Simulation summary

With PBEsol, we obtain for WSi2 (space group I4/mmm) (C11b structure, in compression along [100], other stresses relaxed) (remark: not checked against measurements; in r2SCAN an instability sets in before the peak) a theoretical compressive strength at the first true-stress peak of 52.8 GPa and an engineering compression strain ε_peak corresponding to the peak stress of 13.6 %.
Calculations on an H atom (of a hydroxyl; nearest O at 1.002 and 1.61 Å; its O has Ga at 1.96 Å (which has 3 O), Ga at 2.17 Å (5 O), In at 2.22 Å (5 O)) at an O vacancy holding two H (charge +2; as one H on metal and a hydroxyl; the missing O was bonded to 1 Ga and 2 Zn; nearest metals Ga at 1.8 Å, Zn at 2.5 Å, Zn at 2.8 Å, In at 3.1 Å and Ga at 3.7 Å) in amorphous InGaZnO4 of low density (4.75 g/cm³) with r2SCAN (remark: such values missed their lab check, which had only other elements; a learned potential made the glass) yield a ²H C_Q of 0.186 MHz and an electric-field-gradient (EFG) asymmetry η of 0.02.
With DD-r²SCAN, we obtain for a complex of a C substitutional on O and an Al substitutional on Hf in ordered Hf0.5Zr0.5O2 (space group Pc, #7) (ordered alloy, lowest-energy configuration for each charge state) (remark: the pair may not be bound; not checked against measurements) a P_min (q = -3, EF at VBM), lowest principal value of the elastic dipole tensor Pij (P > 0 for expansion) of 2.9 eV, an elastic dipole tensor, middle principal component, q = -3, EF at VBM, positive if the defect expands the lattice of 11.2 eV and a maximum principal elastic dipole, charge -3, EF − E_VBM = 0 (positive for expansion) of 20.1 eV.
Calculations on the etch step (*Ge)2(*GeCl)GeCl + H2O(g) + H2O(g) → (*Ge)2(*GeCl)Ge(OH) + HCl(g) + H2O(g) (H2O replacing Cl, with a second H2O as the proton's relay) on Ge(100)-(2×1), with one Cl on each dimer atom (1.28 nm² cell) with r²SCAN+rVV10 (remark: this method missed its lab check on barriers; a higher saddle may lie on the way; a lower path may exist; the saddle may be that of another motion) yield an activation barrier relative to the adsorbed reactants of 0.93 eV, a relative TS energy (separated reactants = 0) of -0.19 eV, a reverse barrier from an intermediate of 0.18 eV and an overall activation barrier including desorption (largest uphill energy difference from any state to a later one) of 1.65 eV.
Calculations on a C atom (in C6H14NSi; bonded to 3 H and C; one of 4 alike) of reacted SiH3(NiPr2) (split into C6H14NSi (on Ir and O), 2 × H (on Ir) and OH (with O from the slab, with no bond to the surface)) on p(2×2)-O/Ir(111) (0.25 ML, fcc hollow) (adsorbed at a surface density of 0.98 × 10¹⁴ per cm²) with r²SCAN on r²SCAN+rVV10 geometries (remark: other products may be lower) yield a ground-state Bader charge of C of -0.04 e, a q_Bader(C) with the core hole (hole charge included) of -1.12 e, an adsorbate's uptake of Bader electrons in response to core ionisation (overstates the charge transfer) of 0.31 and a range (max − min) of C 1s shifts over like atoms in the initial-state approximation of 0.20 eV.
Calculations on the monoclinic P21/c phase of HfO2 with 6.25% substitutional W on the cation sublattice, compensated by vacancies on 3.12% of the same sublattice (zero external stress, random alloy modelled by one Hf29W2O64 SQS) with r²SCAN+rVV10 yield a Bader charge of W (average) of 3.12 e, a Bader charge of Hf (average) of 2.72 e and a Bader charge of O (average) of -1.33 e.
Calculations on NF3 adsorbed on hydroxylated anatase TiO2(001), with 4.7 terminal OH per nm² (coverage 0.78 per nm², reacted: split into NO (with O from the surface, unbound) and 3 × F (on Ti), 3 F-N bonds opened) with rev-vdW-DF2//r²SCAN+rVV10 (remark: not checked against measurements; the real surface's reconstruction is left out; other products may be lower) yield a reaction energy for chemisorption from the gas, with reaction at the surface (negative = exothermic) of -4.15 eV.
With r²SCAN + a Boltzmann size-effect model, we obtain for Mo3B2 (space group P4/mbm, #127) (no grain boundaries, completely diffuse surface scattering, orientation average) (remark: not checked against measurements; its bulk resistivity comes from a calculation that missed its lab check) a 295 K resistivity of a square nanowire, 5 nm × 5 nm cross-section of 39.5 μΩ·cm, a 295 K resistivity of a square nanowire, 10 nm × 10 nm cross-section of 30.3 μΩ·cm, a 295 K resistivity of a square nanowire, 20 nm × 20 nm cross-section of 25.8 μΩ·cm and a 295 K resistivity of a square nanowire, 50 nm × 50 nm cross-section of 23.3 μΩ·cm.
Calculations on gaseous TaCl4(NHMe)⁻ (doublet, anion of: tetrachloro(methylamido)tantalum) with ωB97X-D3(BJ) yield a zero-point energy of 1.607 eV.
Calculations on dissociative electron capture by gaseous Sc(OH)3 to form the Sc(OH)2⁻ anion and neutral OH with r²SCAN-D4//ωB97X-D3(BJ) (remark: not checked against measurements) yield a 0 K thermochemical limit for the reaction of 4.86 eV.
With r²SCAN ΔSCF on r²SCAN+rVV10 geometries, we obtain for a surface Hf atom (bonded to 6 O, and to O of the adsorbate; 1.9 Å below the adsorbate-free surface's top heavy atom; one of 2 alike) beside the adsorbed product of the step Mo(CO)6 → Mo(CO)5* + CO on (-111)-oriented monoclinic HfO2 after surface hydroxylation (2.3 × 10¹⁴ terminal and 2.3 × 10¹⁴ bridging OH groups/cm²) (adsorbed at a surface density of 0.76 × 10¹⁴ per cm²) (remark: its lab check passed, but had no case like this; its calibration, in a metal, may not carry over; the product may have lower forms; less sure for a transition metal in a compound) an EB(Hf 4f7/2) (adsorbate-free surface E_vac = 0, calibrated to one experimental line) of 21.50 eV.
Calculations on Li2AgIn (space group F-43m, #216) (no grain boundaries, completely diffuse surface scattering, orientation average) with PBEsol + a Boltzmann size-effect model (remark: not checked against measurements; its bulk resistivity comes from a calculation that missed its lab check) yield a 295 K resistivity of a square nanowire, 5 nm × 5 nm cross-section of 26.0 μΩ·cm, a 295 K resistivity of a square nanowire, 10 nm × 10 nm cross-section of 16.7 μΩ·cm, a 295 K resistivity of a square nanowire, 20 nm × 20 nm cross-section of 11.9 μΩ·cm and a 295 K resistivity of a square nanowire, 50 nm × 50 nm cross-section of 9.16 μΩ·cm.
Calculations on an H atom (of a hydroxyl; nearest O at 0.971 and 2.10 Å; its O has Ga at 2.01 Å (which has 5 O), In at 2.21 Å (7 O), In at 2.46 Å (6 O)) at interstitial H (charge -1; as a hydroxyl; nearest metals Ga at 2.7 Å, Zn at 2.7 Å, In at 2.9 Å, In at 2.9 Å and In at 3.1 Å) in amorphous In-Ga-Zn oxide (In:Ga:Zn = 2:2:1) with LAK on r²SCAN geometries (remark: such values missed their lab check, which had only other elements; a learned potential made the glass; metals trap two of the electrons, and in HSE06 such forms are almost never as stable as charge +1) yield a ²H C_Q of 0.277 MHz and an electric-field-gradient (EFG) asymmetry η of 0.04.
Calculations on tris(acetylacetonato)iridium adsorbed on a full inhibitor layer of (dimethylamino)trimethylsilane (bound by SiMe3(NMe2) + H* → SiC3H9* + C2H7N; 0.7 per nm²) on model SiOCH: methylated a-SiO2, 2.8 Si-CH3 nm⁻², 1.4 OH nm⁻² (lateral cell area: 1.45 nm²) with r²SCAN+rVV10 (remark: crowded by its periodic images; one patch of a glass that a learned potential made; the slab may have a lower form) yield a shortest distance from the molecule's H to the surface's O of 2.39 angstrom, a vertical distance of the precursor's Ir above the undisturbed layer's highest heavy atom of 0.2 angstrom and a net Bader charge of the adsorbed molecule of 0.01 e.
Calculations on the ion-pair process e⁻ + W(CO)3(PH3) → [W(CO)2(PH3)]⁻ + [CO]⁺ + e⁻ (gas phase) with r²SCAN-D4//ωB97X-D3(BJ) (remark: not checked against measurements) yield a 0 K thermochemical limit for the reaction of 14.89 eV.
Calculations on Ti at the Σ11 (113)[1-10] symmetric tilt grain boundary in fcc Al (areal solute density 1.08 atoms/nm²) with PBEsol (remark: the same calculation in r2SCAN missed its lab check) yield a solute segregation energy from its most stable site in bulk Al to the most favourable segregation site (negative for exothermic segregation) of -0.06 eV.
With HSE06+rVV10 on r²SCAN+rVV10 geometries, we obtain for one Re atom on free-standing graphene with a N-substituted C monovacancy (3 N atoms replacing the rim atoms) (remark: not checked against measurements; a trap on the path costs more to leave; leaving the opening costs more) an energy barrier for passing through the monolayer from the landing site of 2.58 eV.
Calculations on the aqueous cleavage of the Si-O bond of Si(OH)2F-OSi(OH)3 (a cluster model of SiO2) by F⁻ (3 further explicit waters, etchant at 1 mol/L, associative path) with DLPNO-CCSD(T)/CBS//B3LYP-D4 plus ωB97M-V/SMD solvation (remark: this method missed its lab check) yield a G(reactant complex) − G(separated reactants) at 25 °C of -2.9 kJ mol⁻¹, a free energy of the Si–F bond-forming transition state TS1 relative to the isolated reactants at 25 °C of 14.7 kJ mol⁻¹, a G(adduct intermediate) − G(separated reactants) at 25 °C of -9.4 kJ mol⁻¹, a ΔG(isolated reactants → transition state 2) for cleavage of the Si–O bond at 25 °C of 56.1 kJ mol⁻¹ and a ΔG(separated reactants → product complex) at 25 °C of 1.1 kJ mol⁻¹.
With LAK on r²SCAN geometries, we obtain for an O atom (bonded to 2 In and 2 Zn; 3.74 Å from the defect) at an O vacancy holding one H (charge +1; as H on metal; the missing O was bonded to 2 In and 2 Zn; nearest metals Zn at 1.8 Å, Zn at 2.3 Å, In at 2.5 Å, In at 2.6 Å and Zn at 2.8 Å) in amorphous indium-zinc oxide (1:3 In:Zn) (remark: such values missed their lab check; a learned potential made the glass) a ¹⁷O QCC (C_Q) of -1.58 MHz.
Calculations on the polar Pca2₁ phase of Hf0.5Zr0.5O2 with 6.25 cat.% Sc and compensating vacancies on 1.56% of O sites (Hf15Zr15Sc2O63 SQS (one configuration), (001) film, in-plane strain +3% biaxial, single domain, long axis labelled 1, polarization axis labelled 3 with its sense taken from the fluorite parent) with r2SCAN (remark: not checked against measurements) yield a piezoelectric stress constant e33 of -2.42 C/m2, a piezoelectric stress constant e31 of -4.37 C/m2, a piezoelectric stress constant e32 of -2.37 C/m2, a piezoelectric stress constant e15 of -0.83 C/m2 and a piezoelectric stress constant e24 of 0.22 C/m2.
With r²SCAN on r²SCAN+rVV10 geometries, we obtain for 2H-WS2 (space group P63/mmc) with P replacing 2.08% of the S atoms (7.7×10²⁰ cm⁻³) (bulk layered material, neutral dopants in a periodic supercell, r2SCAN+rVV10 lattice constants of the pristine host) (remark: the same calculation in HSE06 missed its lab check) a spin-orbit correction to the optical mass of the rigid-band host at equal hole concentration of 0.0 %.
With LAK, we obtain for Hf2PdH2 (space group I4/mmm) (r2SCAN structure) a specific Sharvin conductance, (001) plane of 0.829 ×10¹⁵ S/m², a specific Sharvin conductance, (100) plane of 0.851 ×10¹⁵ S/m², a specific Sharvin conductance, (110) plane of 0.840 ×10¹⁵ S/m², a specific Sharvin conductance, (101) plane of 0.864 ×10¹⁵ S/m² and a specific Sharvin conductance, (111) plane of 0.853 ×10¹⁵ S/m².
Calculations on gaseous Mo(EtCp) (name: (ethylcyclopentadienyl)molybdenum) with ωB97M-V without VV10//ωB97X-D3(BJ) yield a μ of 1.14 D.
Calculations on gaseous IrCp(CO)(CNMe) (name: carbonyl(cyclopentadienyl)(methyl isocyanide)iridium) with binary-encounter-Bethe (BEB) theory on Hartree-Fock orbitals with an ωB97M-V threshold (remark: not checked against measurements; Hartree-Fock's electronic state may differ from DFT's) yield a total electron-impact ionization cross section at 8 eV of 0.375 Å², a total electron-impact ionization cross section at 10 eV of 1.09 Å², a total electron-impact ionization cross section at 12 eV of 2.49 Å², a total electron-impact ionization cross section at 15 eV of 4.76 Å², a total electron-impact ionization cross section at 20 eV of 9.53 Å² and a total electron-impact ionization cross section at 30 eV of 17.2 Å².
Calculations on the reaction Si-N + H2O → Si-OH + H-N of one molecule with one Si-N bond in silicon-rich hydrogenated amorphous silicon nitride (SiN:H) with 13% H (modelled as Si52N56H16) (at the bond with the lowest transition state found) with PBE0-D3(BJ) on r²SCAN+rVV10 geometries (remark: barely checked against measurements; the glass is a bond-switching model; probably about 0.2 eV too low, to judge by coupled cluster on molecules) yield an energy barrier relative to the most stable pre-reaction complex at the bond of 0.43 eV.
With PBE0-D3(BJ)//ωB97X-D3(BJ), we obtain for the gas-phase dissociative ionization e⁻ + WPhF5 → WPhF4⁺ + F + 2 e⁻ (remark: not checked against measurements) a 0 K thermochemical limit for the reaction of 11.79 eV.
Calculations on W-substitutional Ge in freestanding ML 2H-WSe2 with HSE06 (remark: such values missed their lab check) yield a (0/+) CTL above the VBM of 0.17 eV, a (0/+) CTL below the CBM of 1.90 eV, an ε(+1/0) vs. vacuum of -5.30 eV, a (−/0) CTL above the VBM of 1.03 eV, a (−/0) CTL below the CBM of 1.05 eV and an ε(0/-1) vs. vacuum of -4.44 eV.
With PBE0-D3(BJ)/SMD//B3LYP-D4, we obtain for the aqueous cleavage of the Hf-O bond of Hf(OH)3-OY(OH)2(H2O) (a cluster model of doped or mixed HfO2) by HF2⁻ (3 added explicit waters, c(etchant) = 1 mol/L, via initial addition of the new group to the metal) (remark: this method missed its lab check; the change with temperature is unreliable; rough, as its top isn't a saddle; the metal has fewer neighbors than in many solids, so may react far more easily than its film; the metal may hold too few waters; ωB97M-V's barriers on metals are below measured ones; forms with a further bridge, which can be much lower, were left out) a log10 k (Eyring, per bond, k in s⁻¹, 80 °C, 1 M etchant) of 6.7.
Calculations on diffusion of interstitial C in tantalum nitride (space group P-6m2, #187) (in its stable configuration C displaces N and occupies its site, at the highest-energy transition state for 3D diffusion, C coordinated by 3 Ta and 3 N) with r2SCAN (remark: rough, from a coarse k-mesh) yield a defect relaxation volume of 10.7 Å^3.
Calculations on a free-standing [100] nanowire (d = 1.85 nm) of IrAl (space group Pm-3m, #221) (Al30Ir30 per period, 60 atoms in total) with RPBE on rescaled r²SCAN geometries yield a density of states at the Fermi level of 0.359 states/(eV atom).
With unimolecular rate theory on PBE0-D3(BJ), we obtain for gaseous WOCl4 (10 Pa in a N2 background of 100 Pa) (remark: the same calculation in ωB97M-V missed its lab check on main-group rates) a decadic logarithm of the maximum total rate coefficient for single-step unimolecular decomposition in s⁻¹ at 100 °C of -21.9, a decadic logarithm of the maximum total rate coefficient for single-step unimolecular decomposition in s⁻¹ at 200 °C of -13.7, a decadic logarithm of the maximum total rate coefficient for single-step unimolecular decomposition in s⁻¹ at 300 °C of -8.6, a decadic logarithm of the maximum total rate coefficient for single-step unimolecular decomposition in s⁻¹ at 400 °C of -5.3 and a minimum possible temperature for the overall single-step unimolecular decomposition rate to reach 0.01 s⁻¹ of 545 °C.
With transition-state theory on PBE0-D3(BJ), we obtain for the gas-phase reaction Ru(dmpd)2 + NH3 → Ru(dmpd)(NH2) + Hdmpd (dmpd: 2,4-dimethylpentadienyl) (remark: not checked against measurements; the saddle lies below the separated products; the barrier from the reactants' complex may be much higher) a log10 of the effective first-order rate constant in s⁻¹ for 100 Pa of coreactant at 200 °C of -7.1, a log10 of the effective first-order rate constant in s⁻¹ for 100 Pa of coreactant at 300 °C of -4.0 and a log10 of the effective first-order rate constant in s⁻¹ for 100 Pa of coreactant at 400 °C of -3.0.